Simulation summary

orthorhombic AgInTeSe [I212121]
functional: r2SCAN meta-GGA
average distance d_avg from Se to the 4 nearest atoms: 2.658 Å

AgAlTeSe [I212121]
functional: r2SCAN meta-GGA
average distance d_avg from Se to the 4 nearest atoms: 2.565 Å